1. M-type LuTaO4 (C2/c): r²SCAN E_form -3.52 eV per atom
2. NiPd (P4/nmm): r²SCAN E_form 0.01 eV per atom
3. Li3As (Fm-3m): r²SCAN E_form -0.79 eV per atom; vs observed: Li3As (P63/mmc): formation enthalpy = -340 kJ/mol
4. CsNi3In5 (P6/mmm): r²SCAN E_form -0.21 eV per atom
5. cubic double perovskite Ba2YNbO6: r²SCANh E_form -3.41 eV per atom
6. Mn3CoGe (No. 198): r²SCAN E_form -0.14 eV per atom
7. RbKBr2 (No. 166): r²SCAN+rVV10 E_form -1.98 eV per atom
8. Ni2BeAl (P4/mmm): r²SCAN E_form -0.52 eV per atom
9. CaTe (No. 194): GGA-PBE E_form -1.62 eV per atom; vs observed: CaTe (Fm-3m): formation enthalpy = -272.1 kJ/mol
10. MnZr2Cl6 (No. 12): r²SCAN+U E_form -1.81 eV per atom
11. CuSi2P3 (Cc): r²SCAN E_form -0.27 eV per atom
12. ErOBr (No. 166): GGA-PBE E_form -2.94 eV per atom